First-principles data

| Compound | Space group | System | Method | Result |
|---|---|---|---|---|
| B2 InPd | - | +0.75% uniaxial strain along [111] | LDA+SOC | N(E) within ~0.2 eV of E_F 0.341 states/eV per atom; Fermi velocity averaged over the Fermi surface 10.11 10⁵ m/s; energy relative to the unstrained structure 0.367 meV per atom; σ_uniaxial (tensile > 0) 1.074 GPa |
| orthorhombic intermetallic Rh5Mg | Cmmm | - | r2SCAN meta-GGA | average volume per atom 14.1 Å³/atom |